DFT results

Sr₂Mn₂Si₂C in C2/m / r2SCAN meta-GGA / largest spin moment within a sphere 2.65 μB
Sr₈Bi₅Cl in I4̄ / r²SCAN+rVV10 / formation energy -1.32 eV per atom